In4 S1 Se3 in C2/m, #12, ultrathin sheet, layer number N = 1; PBE+D3(BJ); formation energy -0.5 eV/atom
In1 N4 Sc2 Y1 in Pmm2, #25; GGA-PBE; formation energy -1.3 eV/atom